Simulation summary

Crystal  Symmetry  System  Functional  DOS within ~0.4 eV of EF [states/eV per atom]  Strain energy per atom [meV atom⁻¹]  Uniaxial stress (tension positive) [GPa]
TaW3Si8  C2/m, #12  +3% [100] uniaxial strain  GGA-PBE  0.229  16.25  12.19